First-principles data

We ran PBEsol on rescaled r2SCAN geometries on one additional F atom incorporated in an amorphous Mo₂C matrix (mean over cells, most stable site half filled in equilibrium with ideal F2 gas) (remark: not checked against measurements; a site's energy may be too low, if the glass itself settled; a most stable site has a host atom moved to another place, and a lower one may have been missed; a learned potential made the glass) and found that its log10 of the gas pressure in bar (25 °C) is -46.7, its log10 of the gas pressure in bar (100 °C) is -35.5 and its log10 of the gas pressure in bar (400 °C) is -15.9.